We ran DFT (r2SCAN) on a sheet of Fe2SbPSe6 (on the lattice of Mn2SbPSe6) and found that its largest spin moment on one atom is 1.197 μB.
When K2Co3SnF12 (R-3m) is calculated with DFT (r2SCAN), the largest spin moment on one atom is 2.750 μB.
We ran PBE+U on BaSrV3O9 (Cc) and found that its largest spin moment on one atom is 1.030 μB.
We ran DFT (r2SCAN) on Sr4MnFeO6 (Cc) and found that its largest spin moment on one atom is 4.230 μB.